## amorphous gallium zinc oxide with an atomic Ga:Zn ratio of 2:1, O atom (bonded to 2 Ga and 1 Zn; 3.30 Å from the defect) at an O vacancy (charge 0; the missing O was bonded to 2 Ga and 2 Zn; nearest metals Zn at 2.1 Å, Ga at 2.2 Å, Ga at 2.2 Å, Zn at 2.3 Å and Ga at 3.5 Å)
HSE06 on r2SCAN geometries results
remark: such values missed their lab check; a learned potential made the glass
NQCC C_Q for ¹⁷O: 4.77 MHz

## amorphous oxide with a metal composition of In:Ga:Zn = 3:1:1, O atom (bonded to 4 In; 3.61 Å from the defect) at an O vacancy (charge +2; the missing O was bonded to 4 In; nearest metals In at 2.2 Å, In at 2.5 Å, In at 2.6 Å, In at 2.7 Å and In at 3.1 Å)
r²SCAN results
remark: such values missed their lab check; a learned potential made the glass
NQCC C_Q for ¹⁷O: -4.14 MHz
η (EFG): 0.52

## amorphous oxide with a metal composition of In:Ga:Zn = 10:1:1, O atom (bonded to 3 In and 1 Ga at 1.85 to 2.38 Å), quenched sample no. 5, free of defects
HSE06 on r2SCAN geometries results
remark: such values missed their lab check; a learned potential made the glass
NQCC C_Q for ¹⁷O: -3.94 MHz

## amorphous oxide with a metal composition of In:Ga:Zn = 2:1:3, O atom (neighbours Zn at 1.99 Å (which has 4 O), In at 2.12 Å (4 O), In at 2.19 Å (6 O), In at 2.29 Å (5 O); 2.43 Å from the defect) at an O vacancy holding one H (charge +1; as H on metal; the missing O was bonded to 4 In; nearest metals In at 2.1 Å, In at 2.2 Å, In at 2.4 Å, In at 2.7 Å and Zn at 3.0 Å)
HSE06 on r2SCAN geometries results
remark: such values missed their lab check; a learned potential made the glass; the sign means little, as η is near 1
NQCC C_Q for ¹⁷O: -2.16 MHz
η (EFG): 0.89

## amorphous Ga-Zn oxide (Ga:Zn = 5:1), O atom (bonded to 3 Ga; 3.18 Å from the defect) at interstitial H (charge -1; as a hydroxyl; nearest metals Ga at 2.4 Å, Ga at 2.5 Å, Ga at 2.8 Å, Ga at 3.0 Å and Ga at 3.2 Å)
LAK on r2SCAN geometries results
remark: such values missed their lab check; a learned potential made the glass; metals trap two of the electrons; includes a lasting rearrangement of the glass
NQCC C_Q for ¹⁷O: 5.25 MHz

## amorphous In-Ga-Zn oxide (In:Ga:Zn = 3:2:1), O atom (bonded to 2 In and 2 Ga; 3.87 Å from the defect) at an O vacancy with one H 2.0 Å away (charge -1; as H on metal; the missing O was bonded to 3 In and 1 Ga; the metals nearest to the vacant site are Ga at 1.8 Å, In at 1.8 Å, In at 2.2 Å, In at 2.4 Å and Ga at 3.8 Å)
LAK on r2SCAN geometries results
remark: such values missed their lab check; a learned potential made the glass; it may ionize in a larger cell; metals trap two of the electrons, and in HSE06 such forms are almost never as stable as charge +1
NQCC C_Q for ¹⁷O: 2.43 MHz

## amorphous oxide with a metal composition of In:Ga:Zn = 1:1:2, O atom (bonded to 1 Ga and 2 Zn; 2.89 Å from the defect) at an O vacancy (charge +2; the missing O was bonded to 2 Ga and 1 Zn; nearest metals Zn at 2.6 Å, Ga at 2.9 Å, Ga at 3.0 Å, Zn at 3.1 Å and Zn at 3.2 Å)
r²SCAN results
remark: such values missed their lab check; a learned potential made the glass; includes a lasting rearrangement of the glass; the sign means little, as η is near 1
NQCC C_Q for ¹⁷O: 5.27 MHz
η (EFG): 0.91

## amorphous oxide with a metal composition of In:Ga:Zn = 1:3:6, O atom (bonded to 1 In and 2 Ga; to 1 In, 2 Ga and 1 Zn without the defect; 2.93 Å from the defect) at an O vacancy with one H 4.2 Å away (charge -1; as H on metal; the missing O was bonded to 1 Ga and 3 Zn; the metals nearest to the vacant site are Zn at 1.4 Å, Zn at 1.4 Å, Zn at 1.6 Å, Zn at 3.4 Å and Zn at 3.4 Å)
LAK on r2SCAN geometries results
remark: such values missed their lab check; a learned potential made the glass; metals trap two of the electrons, and in HSE06 such forms are almost never as stable as charge +1
NQCC C_Q for ¹⁷O: 3.55 MHz

## amorphous indium gallium oxide with an atomic In:Ga ratio of 1:1, O atom (bonded to 2 In and 1 Ga at 1.82 to 2.15 Å), quenched sample no. 6, free of defects
r²SCAN results
remark: such values missed their lab check; a learned potential made the glass
NQCC C_Q for ¹⁷O: 5.18 MHz
η (EFG): 0.71

## amorphous indium gallium oxide with an atomic In:Ga ratio of 2:1, O atom (bonded to 4 In; 4.00 Å from the defect) at interstitial H (charge +1; as a hydroxyl; nearest metals In at 2.4 Å, In at 2.4 Å, In at 3.0 Å, Ga at 3.1 Å and Ga at 3.1 Å)
LAK on r2SCAN geometries results
remark: such values missed their lab check; a learned potential made the glass
NQCC C_Q for ¹⁷O: 3.23 MHz

## amorphous oxide with a metal composition of In:Ga:Zn = 1:2:1, O atom (bonded to 1 In and 2 Ga; 3.32 Å from the defect) at an O vacancy (charge +2; the missing O was bonded to 1 In, 2 Ga and 1 Zn; nearest metals In at 2.2 Å, Ga at 2.3 Å, Ga at 2.3 Å, Zn at 2.4 Å and Ga at 3.2 Å)
r²SCAN results
remark: such values missed their lab check; a learned potential made the glass; includes a lasting rearrangement of the glass; the sign means little, as η is near 1
NQCC C_Q for ¹⁷O: 3.81 MHz
η (EFG): 0.91

## amorphous In-Ga oxide (In:Ga = 1:5), O atom (bonded to 1 In and 2 Ga; 2.62 Å from the defect) at an O vacancy holding two H (charge 0; as two H on metals; the missing O was bonded to 1 In and 2 Ga; nearest metals Ga at 1.6 Å, Ga at 2.1 Å, In at 2.4 Å, Ga at 3.2 Å and Ga at 3.6 Å)
r²SCAN results
remark: such values missed their lab check; a learned potential made the glass
NQCC C_Q for ¹⁷O: 4.70 MHz
η (EFG): 0.50

## amorphous indium zinc oxide with an atomic In:Zn ratio of 1:2, O atom (bonded to 2 In and 2 Zn at 2.01 to 2.19 Å), quenched sample no. 7, free of defects
HSE06 on r2SCAN geometries results
remark: such values missed their lab check; a learned potential made the glass; the sign means little, as η is near 1
NQCC C_Q for ¹⁷O: -3.42 MHz

## amorphous oxide with a metal composition of In:Ga:Zn = 5:1:6, O atom (bonded to 1 In and 3 Zn; 3.46 Å from the defect) at an O vacancy with one H 3.7 Å away (charge -1; as H on metal; the missing O was bonded to 2 In and 2 Zn; the metals nearest to the vacant site are Zn at 1.8 Å, In at 2.0 Å, Zn at 2.3 Å, In at 2.7 Å and In at 3.4 Å)
r²SCAN results
remark: such values missed their lab check; a learned potential made the glass; it may ionize in a larger cell; metals trap two of the electrons, and in HSE06 such forms are almost never as stable as charge +1
NQCC C_Q for ¹⁷O: 3.07 MHz
η (EFG): 0.48

## amorphous gallium zinc oxide with an atomic Ga:Zn ratio of 1:2, O atom (bonded to 1 Ga and 2 Zn; 3.22 Å from the defect) at interstitial H (charge -1; as H on metal; nearest metals Zn at 1.6 Å, Ga at 2.9 Å, Zn at 3.0 Å, Zn at 3.2 Å and Ga at 3.4 Å)
r²SCAN results
remark: such values missed their lab check; a learned potential made the glass; usually not the lowest form at this charge
NQCC C_Q for ¹⁷O: 4.05 MHz
η (EFG): 0.46

## amorphous Ga-Zn oxide (Ga:Zn = 1:1), O atom (bonded to 2 Ga and 1 Zn; 2.73 Å from the defect) at interstitial H (charge -1; as H on metal; nearest metals Zn at 1.7 Å, Zn at 1.8 Å, Ga at 3.0 Å, Ga at 3.1 Å and Ga at 3.1 Å)
r²SCAN results
remark: such values missed their lab check; a learned potential made the glass; usually not the lowest form at this charge
NQCC C_Q for ¹⁷O: -4.68 MHz
η (EFG): 0.82

## amorphous oxide with a metal composition of In:Ga:Zn = 2:3:1, O atom (bonded to 1 In and 2 Ga; 2.74 Å from the defect) (the lower in coupling of 2 such) at interstitial H (charge -1; as H on metal; nearest metals In at 1.9 Å, In at 2.0 Å, Ga at 3.0 Å, Ga at 3.2 Å and In at 3.4 Å)
HSE06 on r2SCAN geometries results
remark: such values missed their lab check; a learned potential made the glass; the structure isn't a minimum in HSE06; usually not the lowest form at this charge
NQCC C_Q for ¹⁷O: 3.85 MHz

## amorphous Ga-Zn oxide (Ga:Zn = 1:5), O atom (bonded to 3 Zn; 3.91 Å from the defect) at an O vacancy holding one H (charge +1; as H on metal; the missing O was bonded to 1 Ga and 2 Zn; nearest metals Ga at 1.8 Å, Zn at 1.9 Å, Zn at 2.4 Å, Zn at 3.3 Å and Zn at 3.6 Å)
r²SCAN results
remark: such values missed their lab check; a learned potential made the glass
NQCC C_Q for ¹⁷O: 4.63 MHz
η (EFG): 0.39

## amorphous oxide with a metal composition of In:Ga:Zn = 1:4:1, O atom (bonded to 1 In and 2 Ga; to 3 Ga without the defect; 2.30 Å from the defect) at an O vacancy (charge +2; the missing O was bonded to 3 In and 1 Ga; nearest metals In at 2.4 Å, In at 2.5 Å, In at 2.5 Å, Ga at 2.5 Å and Ga at 3.2 Å)
HSE06 on r2SCAN geometries results
remark: such values missed their lab check; a learned potential made the glass; includes a lasting rearrangement of the glass
NQCC C_Q for ¹⁷O: 6.17 MHz

## amorphous indium zinc oxide with an atomic In:Zn ratio of 1:3, O atom (bonded to 1 In and 3 Zn; 3.05 Å from the defect) at an O vacancy (charge +2; the missing O was bonded to 1 In and 3 Zn; nearest metals Zn at 2.4 Å, In at 2.4 Å, Zn at 2.5 Å, Zn at 2.7 Å and Zn at 2.9 Å)
LAK on r2SCAN geometries results
remark: such values missed their lab check; a learned potential made the glass
NQCC C_Q for ¹⁷O: 3.04 MHz

## amorphous oxide with a metal composition of In:Ga:Zn = 5:1:3, O atom (bonded to 1 In, 1 Ga and 2 Zn; 2.61 Å from the defect) at an O vacancy holding two H (charge +2; as one H on metal and a hydroxyl; the missing O was bonded to 2 In and 2 Zn; nearest metals In at 1.9 Å, Zn at 2.1 Å, Zn at 2.2 Å, In at 2.6 Å and Zn at 3.7 Å)
r²SCAN results
remark: such values missed their lab check; a learned potential made the glass
NQCC C_Q for ¹⁷O: 2.79 MHz
η (EFG): 0.78

## Ga2O3 with an amorphous structure, O atom (bonded to 3 Ga; 3.44 Å from the defect) at interstitial H (charge -1; as H on metal; nearest metals Ga at 1.5 Å, Ga at 2.6 Å, Ga at 2.6 Å, Ga at 2.7 Å and Ga at 3.4 Å)
LAK on r2SCAN geometries results
remark: such values missed their lab check; a learned potential made the glass; usually not the lowest form at this charge
NQCC C_Q for ¹⁷O: 4.89 MHz

## amorphous oxide with a metal composition of In:Ga:Zn = 2:1:2, O atom (bonded to 2 In and 1 Zn; to 3 In and 1 Zn without the defect; 2.54 Å from the defect) at an O vacancy holding one H (charge +1; as H on metal; the missing O was bonded to 1 In and 3 Zn; nearest metals Zn at 1.9 Å, Zn at 2.3 Å, Zn at 2.5 Å, In at 2.8 Å and Zn at 3.8 Å)
HSE06 on r2SCAN geometries results
remark: such values missed their lab check; a learned potential made the glass
NQCC C_Q for ¹⁷O: 5.29 MHz

## amorphous indium zinc oxide with an atomic In:Zn ratio of 1:5, O atom (bonded to 4 Zn; 3.11 Å from the defect) at interstitial H (charge -1; as a hydroxyl; nearest metals Zn at 2.5 Å, Zn at 2.5 Å, Zn at 2.6 Å, Zn at 2.7 Å and In at 2.9 Å)
HSE06 on r2SCAN geometries results
remark: such values missed their lab check; a learned potential made the glass; it may ionize in a larger cell; metals trap two of the electrons, and in HSE06 such forms are almost never as stable as charge +1; includes a lasting rearrangement of the glass
NQCC C_Q for ¹⁷O: 2.92 MHz

## amorphous InGaZnO4, O atom (bonded to 1 In, 1 Ga and 1 Zn; 3.06 Å from the defect) (the higher in coupling of 2 such) at an O vacancy holding one H (charge -1; as H on metal; the missing O was bonded to 2 In and 2 Zn; nearest metals Zn at 1.8 Å, Zn at 2.0 Å, In at 2.1 Å, In at 2.6 Å and Zn at 3.8 Å)
HSE06 on r2SCAN geometries results
remark: such values missed their lab check; a learned potential made the glass; it may ionize in a larger cell; metals trap two of the electrons, and in HSE06 such forms are almost never as stable as charge +1
NQCC C_Q for ¹⁷O: 5.35 MHz

## amorphous indium zinc oxide with an atomic In:Zn ratio of 5:1, O atom (bonded to 4 In at 2.13 to 2.40 Å) (the higher in coupling of 2 such), quenched sample no. 5, free of defects
r²SCAN results
remark: such values missed their lab check; a learned potential made the glass
NQCC C_Q for ¹⁷O: 3.59 MHz
η (EFG): 0.35

## amorphous oxide with a metal composition of In:Ga:Zn = 3:1:2, O atom (bonded to 3 In and 1 Zn; 2.89 Å from the defect) at an O vacancy with one H 4.4 Å away (charge -1; as H on metal; the missing O was bonded to 3 In; the metals nearest to the vacant site are In at 1.5 Å, In at 2.2 Å, Ga at 2.5 Å, In at 2.7 Å and In at 3.5 Å)
HSE06 on r2SCAN geometries results
remark: such values missed their lab check; a learned potential made the glass; it may ionize in a larger cell; metals trap two of the electrons, and in HSE06 such forms are almost never as stable as charge +1; includes a lasting rearrangement of the glass
NQCC C_Q for ¹⁷O: 2.01 MHz

## amorphous In-Ga oxide (In:Ga = 3:1), O atom (bonded to 2 In and 1 Ga; 3.62 Å from the defect) at interstitial H (charge -1; as H on metal; nearest metals In at 1.9 Å, In at 1.9 Å, In at 2.4 Å, In at 3.1 Å and In at 3.2 Å)
HSE06 on r2SCAN geometries results
remark: such values missed their lab check; a learned potential made the glass; usually not the lowest form at this charge
NQCC C_Q for ¹⁷O: 5.25 MHz

## amorphous indium gallium oxide with an atomic In:Ga ratio of 1:2, O atom (bonded to 2 In and 1 Ga; 3.74 Å from the defect) at interstitial H (charge -1; as a hydroxyl; nearest metals Ga at 2.3 Å, Ga at 2.5 Å, Ga at 2.5 Å, Ga at 2.6 Å and In at 3.0 Å)
HSE06 on r2SCAN geometries results
remark: such values missed their lab check; a learned potential made the glass; metals trap two of the electrons, and in HSE06 such forms are almost never as stable as charge +1; includes a lasting rearrangement of the glass
NQCC C_Q for ¹⁷O: 5.90 MHz

## In2O3 with an amorphous structure, O atom (bonded to 3 In; 3.33 Å from the defect) at interstitial H (charge -1; as H on metal; nearest metals In at 1.9 Å, In at 2.8 Å, In at 2.8 Å, In at 3.1 Å and In at 3.5 Å)
r²SCAN results
remark: such values missed their lab check; a learned potential made the glass; usually not the lowest form at this charge
NQCC C_Q for ¹⁷O: 4.25 MHz
η (EFG): 0.69

## amorphous oxide with a metal composition of In:Ga:Zn = 1:3:2, O atom (bonded to 1 In, 1 Ga and 2 Zn; 2.83 Å from the defect) at an O vacancy (charge +2; the missing O was bonded to 2 In and 1 Ga; nearest metals In at 2.2 Å, Ga at 2.8 Å, In at 3.0 Å, Zn at 3.2 Å and Ga at 3.3 Å)
HSE06 on r2SCAN geometries results
remark: such values missed their lab check; a learned potential made the glass
NQCC C_Q for ¹⁷O: 1.60 MHz